Calculated properties

formula & case & functional & remark & result \\
\hline
the reaction N2H4* → NH2NH* + H* on Ru(10-15) precovered with 1.8 (Cp) per nm² & 1.69 nm² cell & harmonic transition-state theory on r2SCAN+rVV10//rev-vdW-DF2 & the same calculation in rev-vdW-DF2 missed its lab check on clean surfaces' barriers & log10 of the forward rate constant in s⁻¹ (200 °C) 7.8; log10 of the forward rate constant in s⁻¹ (300 °C) 8.8; log10 of the forward rate constant in s⁻¹ (400 °C) 9.5; log10 of the backward rate constant in s⁻¹ (300 °C, per site at unit coverages) 2.3 \\
reaction Rh(EtCp)(cod)* → Rh(cod)* + (EtCp)* on Rh(111) precovered with 1.3 (EtCp) per nm² & 1.57 nm² cell, cod: 1,5-cyclooctadiene & harmonic transition-state theory on optB88-vdW//rev-vdW-DF2 & the same calculation in rev-vdW-DF2 missed its lab check on clean surfaces' barriers; the path may rise further; only an estimate, as no saddle converged; may be too fast, as any rise to the separated fragments isn't counted & log10 of the forward rate constant in s⁻¹ (200 °C) 2.6; log10 of the forward rate constant in s⁻¹ (300 °C) 4.3; log10 of the forward rate constant in s⁻¹ (400 °C) 5.5 \\